First-principles data

DFT-PBEsol gives CuMgP2O7 (space group C2/c) a largest spin moment on one atom of 0.653 μB.

DFT (LDA) gives monoclinic Mn1 O4 Ti1 (space group P2/c) (remark: not the ground state) a largest spin moment on one atom of 2.607 μB.

DFT-r2SCAN gives a bismuth dopant on a manganese site (BiMn) in cubic H6 K2 Mn1 (space group Fm-3m) (1 of 4 replaced) a largest spin moment on one atom of 2.564 μB.

AM05 gives tetragonal Ca1 O4 Ru1 (space group I41) a largest spin moment on one atom of 0.928 μB.

DFT-r2SCAN predicts that the neutral strontium vacancy (VSr) (site 1 of 2) in orthorhombic Al1 Mo1 O8 Sr4 (space group Cmmm) (28-atom supercell) (remark: doubtful: differences from other cells or methods may come from unequal k-meshes, smearings or other settings) has a largest spin moment on one atom of 0.000 μB.

TM predicts that a neutral O interstitial in Fr2AgSbCl6 (space group Fm-3m) (30-atom cell) (remark: doubtful: differences from other cells or methods may come from unequal k-meshes, smearings or other settings) has a largest spin moment on one atom of 1.328 μB.

DFT-HSE06 gives a silicon dopant on an arsenic site (SiAs) in tetragonal ordered RbSr0.5Ca0.5As (space group P-4m2) (1 of 8 replaced) (remark: doubtful: differences from other cells or methods may come from unequal k-meshes, smearings or other settings) a largest spin moment on one atom of 0.200 μB.

DFT-HSE06 predicts that the (1 0 0) face of tetragonal Cd4 Fe1 O1 Se4 (space group I-4) (9.1 Å thick film) has a largest spin moment on one atom of 3.499 μB.